DFT results

We ran HSE06 ΔSCF on r2SCAN geometries on an O atom (neighbours Ga at 1.89 Å (which has 5 O), Ga at 1.92 Å (4 O), Zn at 1.93 Å (4 O); 3.53 Å from the defect) at interstitial H (charge -1; as H on metal; nearest metals Ga at 1.7 Å, Zn at 1.8 Å, Zn at 2.6 Å, In at 3.0 Å and Ga at 3.1 Å) in InGaZnO4 (amorphous, quench rate = 270 K/ps) (remark: not checked against measurements; a learned potential made the glass; usually not the lowest form at this charge; without the cell's charged background, about 0.2 eV higher per unit of positive charge) and found that its ΔEB(O 1s) with respect to the pristine-film O average is -0.21 eV.